Computed values

We ran transition-state theory on rev-vdW-DF2//r²SCAN+rVV10 on the etch step (*Ge)2(*SiH)SiF + HF(g) → (*Ge)(*SiH)SiF2 + *GeH (HF breaking the Si-Ge back bond; Ge in place of two of the site's Si neighbours) on Si(100)-(2×1):H with one H on each dimer atom (1.18 nm² cell) (remark: r2SCAN+rVV10 missed its lab check on barriers) and found that its log10 of the rate of crossing the barrier in s⁻¹ (from the gas at 1 Torr, per free site, 25 °C) is -14.6, its log10 of the rate of crossing the barrier in s⁻¹ (from the gas at 1 Torr, per free site, 250 °C) is -7.0, its log10 of the rate of crossing the barrier in s⁻¹ (from the gas at 1 Torr, per free site, 600 °C) is -2.9, its log10 of the rate constant of crossing the barrier in s⁻¹ (from the adsorbed state, 25 °C) is -10.0, its log10 of the rate constant of crossing the barrier in s⁻¹ (from the adsorbed state, 250 °C) is -0.5 and its log10 of the rate constant of crossing the barrier in s⁻¹ (from the adsorbed state, 600 °C) is 4.6.